Calculations on the Sc + Mn system (two neutral atoms in free space) (lowest electronic state found, positive if the Mn end is positive) with scalar-relativistic r²SCAN yield a dipole moment at R = 1.1 Å of 0.46 D, a dipole moment at R = 1.2 Å of -0.09 D, a dipole moment at R = 1.3 Å of -3.35 D, a dipole moment at R = 1.4 Å of -3.20 D, a dipole moment at R = 1.5 Å of -3.06 D and a dipole moment at R = 1.6 Å of -3.04 D.
With ωB97M-V without VV10//ωB97X-D3(BJ), we obtain for gaseous Si(O)H (name: hydridooxosilicon) a total dipole moment of 3.48 D.
With PBE0-D3(BJ), we obtain for gaseous CH3CH(CH3)CHC(CH3)CH3 a permanent electric dipole moment of 0.37 D, a HOMO energy level of -6.64 eV, a theoretical ΔE$_{HOMO}$-LUMO of 6.46 eV, a ZPE of 506.0 kJ/mol and a S⦵ at 298 K of 386 J/(mol K).
Calculations on the Ba + Os system (two neutral atoms in free space) (lowest electronic state found, positive if the Os end is positive) with scalar-relativistic r²SCAN yield a dipole moment at R = 0.4 Å of -3.67 D, a dipole moment at R = 0.45 Å of -4.93 D, a dipole moment at R = 0.5 Å of -2.57 D, a dipole moment at R = 0.6 Å of -3.30 D, a dipole moment at R = 0.7 Å of -4.57 D and a dipole moment at R = 0.8 Å of -2.79 D.
Calculations on gaseous Cu(P(CH3)3)(acac) (acac: acetylacetonate) with ωB97X-D3(BJ) yield a permanent dipole moment of 3.92 D.
With scalar-relativistic r²SCAN, we obtain for the F + Ar system (two neutral atoms in free space) (lowest electronic state found, positive if the Ar end is positive) a dipole moment at R = 0.1 Å of 3.11 D, a dipole moment at R = 0.125 Å of 2.45 D, a dipole moment at R = 0.15 Å of 2.01 D, a dipole moment at R = 0.2 Å of 1.46 D, a dipole moment at R = 0.25 Å of 1.18 D and a dipole moment at R = 0.3 Å of 0.93 D.
Calculations on an isolated pair of neutral Ni and Pd atoms (lowest electronic state found, positive if the Pd end is positive) with scalar-relativistic r²SCAN yield a dipole moment at R = 0.3 Å of 0.30 D, a dipole moment at R = 0.35 Å of 1.33 D, a dipole moment at R = 0.4 Å of 1.87 D, a dipole moment at R = 0.45 Å of 2.45 D, a dipole moment at R = 0.5 Å of 1.19 D and a dipole moment at R = 0.6 Å of 2.76 D.
Calculations on gaseous ZnCl2(NMe3) with PBE0-D3(BJ) yield a permanent dipole moment of 6.36 D, a HOMO energy level of -8.01 eV, a theoretical E$_{gap}$ (HOMO-LUMO) of 7.32 eV, a zero-point vibrational energy of 330.0 kJ/mol, a standard absolute molar entropy, 298 K of 427 J/(mol K) and a harmonic IR peak position of the most intense band of 3026 1/cm.